ordered In0.5Ga0.25Al0.25Sb0.5As0.25P0.25 (Cm)
functional: vdW-DF
formation energy referenced to the Cm phases of In2GaAlAs3P and In2GaAlSb3P: 1.381 meV atom⁻¹